Calculated properties

1. L21 SnNi₂Nb: PBEsol+DMFT largest lasting magnetic moment of any d shell in the paramagnetic regime 0.129 Bohr magnetons, maximum short-time (τ = 0) d-shell moment 1.726 Bohr magnetons, mass enhancement m*/m 1.220
2. Sr2NiCuSb2 (space group P-6m2), +2.4% biaxial strain in the (0001) plane: PBEsol+DMFT largest lasting magnetic moment of any d shell in the paramagnetic regime 0.502 Bohr magnetons, maximum short-time (τ = 0) d-shell moment 0.970 Bohr magnetons, mass enhancement m*/m 2.506
3. fluorite-type CoSi2 (space group Fm-3m): PBEsol+DMFT largest lasting magnetic moment of any d shell in the paramagnetic regime 0.000 Bohr magnetons, maximum short-time (τ = 0) d-shell moment 1.274 Bohr magnetons, mass enhancement m*/m 1.106
4. chromium silver telluride CrAgTe₄ (space group P2/m): PBEsol+DMFT (remark: not the ground state) largest lasting magnetic moment of any d shell in the paramagnetic regime 3.411 Bohr magnetons, maximum short-time (τ = 0) d-shell moment 3.623 Bohr magnetons
5. HfVI6 (space group C2/m): PBEsol+DMFT largest lasting magnetic moment of any d shell in the paramagnetic regime 2.991 Bohr magnetons, maximum short-time (τ = 0) d-shell moment 3.130 Bohr magnetons
6. cesium vanadium telluride CsVTe₃ (space group C222₁), at the lattice parameters of CsVSe₃: PBEsol+DMFT largest lasting magnetic moment of any d shell in the paramagnetic regime 0.267 Bohr magnetons, maximum short-time (τ = 0) d-shell moment 1.937 Bohr magnetons, mass enhancement m*/m 1.253
7. sodium manganese tin iodide Na₂MnSnI₆ (space group R3): PBEsol+DMFT largest lasting magnetic moment of any d shell in the paramagnetic regime 4.841 Bohr magnetons, maximum short-time (τ = 0) d-shell moment 4.858 Bohr magnetons
8. Cr-Ir-Zn compound CrIr₂Zn (space group Cmmm): PBEsol+DMFT largest lasting magnetic moment of any d shell in the paramagnetic regime 0.436 Bohr magnetons, maximum short-time (τ = 0) d-shell moment 2.054 Bohr magnetons, mass enhancement m*/m 1.253
9. Ti-Ag compound TiAg₃ (space group P6₃/mmc), ε_biax = -1% in the (0001) plane: PBEsol+DMFT largest lasting magnetic moment of any d shell in the paramagnetic regime 0.874 Bohr magnetons, maximum short-time (τ = 0) d-shell moment 1.852 Bohr magnetons, mass enhancement m*/m 1.679
10. Co-Rh-Ni compound CoRh₂Ni (space group I4̄m2): PBEsol+DMFT largest lasting magnetic moment of any d shell in the paramagnetic regime 1.026 Bohr magnetons, maximum short-time (τ = 0) d-shell moment 1.742 Bohr magnetons, mass enhancement m*/m 2.014
11. Ta-Ti compound TaTi₃ (space group I4/mmm), at the lattice parameters of TaAl₃: PBEsol+DMFT largest lasting magnetic moment of any d shell in the paramagnetic regime 0.199 Bohr magnetons, maximum short-time (τ = 0) d-shell moment 1.653 Bohr magnetons, mass enhancement m*/m 1.177
12. MgTiRhAl (space group F-43m): PBEsol+DMFT largest lasting magnetic moment of any d shell in the paramagnetic regime 0.052 Bohr magnetons, maximum short-time (τ = 0) d-shell moment 1.663 Bohr magnetons
13. Sc-Ru-Ag compound Sc₃RuAg₂ (space group P4/mmm): PBEsol+DMFT largest lasting magnetic moment of any d shell in the paramagnetic regime 0.000 Bohr magnetons, maximum short-time (τ = 0) d-shell moment 1.433 Bohr magnetons, mass enhancement m*/m 1.010
14. CaF2-type NiSi₂: PBEsol+DMFT largest lasting magnetic moment of any d shell in the paramagnetic regime 0.016 Bohr magnetons, maximum short-time (τ = 0) d-shell moment 0.971 Bohr magnetons, mass enhancement m*/m 1.060
15. vanadium aluminum carbide V₂AlC (space group R3̄m): PBEsol+DMFT largest lasting magnetic moment of any d shell in the paramagnetic regime 0.214 Bohr magnetons, maximum short-time (τ = 0) d-shell moment 1.802 Bohr magnetons, mass enhancement m*/m 1.250
16. Hf-Ru compound Hf₂Ru (space group P3̄m1): PBEsol+DMFT largest lasting magnetic moment of any d shell in the paramagnetic regime 0.011 Bohr magnetons, maximum short-time (τ = 0) d-shell moment 1.499 Bohr magnetons, mass enhancement m*/m 1.020
17. VInO2 (space group R-3m): PBEsol+DMFT largest lasting magnetic moment of any d shell in the paramagnetic regime 1.902 Bohr magnetons, maximum short-time (τ = 0) d-shell moment 2.137 Bohr magnetons
18. ZrNbMoN3 (space group P6322): PBEsol+DMFT largest lasting magnetic moment of any d shell in the paramagnetic regime 0.106 Bohr magnetons, maximum short-time (τ = 0) d-shell moment 1.651 Bohr magnetons, mass enhancement m*/m 1.099
19. Zr-V-W compound ZrV₄W (space group F4̄3m), at 6 gigapascals: PBEsol+DMFT largest lasting magnetic moment of any d shell in the paramagnetic regime 0.204 Bohr magnetons, maximum short-time (τ = 0) d-shell moment 1.869 Bohr magnetons, mass enhancement m*/m 1.183
20. Cd-Rh-In compound CdRh₂In (space group Fm3̄m): PBEsol+DMFT largest lasting magnetic moment of any d shell in the paramagnetic regime 0.061 Bohr magnetons, maximum short-time (τ = 0) d-shell moment 1.116 Bohr magnetons, mass enhancement m*/m 1.174
21. Mg3Sc4Rh (space group P4/mmm): PBEsol+DMFT largest lasting magnetic moment of any d shell in the paramagnetic regime 0.059 Bohr magnetons, maximum short-time (τ = 0) d-shell moment 1.194 Bohr magnetons, mass enhancement m*/m 1.012
22. ordered Ta₀.₅Nb₀.₅W₀.₅Mo₀.₅ (space group I4/mmm), ε_biax = -1.5% in the (001) plane: PBEsol+DMFT largest lasting magnetic moment of any d shell in the paramagnetic regime 0.056 Bohr magnetons, maximum short-time (τ = 0) d-shell moment 1.735 Bohr magnetons, mass enhancement m*/m 1.044
23. Mg-Mo-Cu compound MgMoCu₂ (space group P4/mmm): PBEsol+DMFT largest lasting magnetic moment of any d shell in the paramagnetic regime 0.132 Bohr magnetons, maximum short-time (τ = 0) d-shell moment 1.780 Bohr magnetons, mass enhancement m*/m 1.088
24. TaRhSn (space group F-43m), +1.5% biaxial strain in the (001) plane: PBEsol+DMFT largest lasting magnetic moment of any d shell in the paramagnetic regime 0.024 Bohr magnetons, maximum short-time (τ = 0) d-shell moment 1.213 Bohr magnetons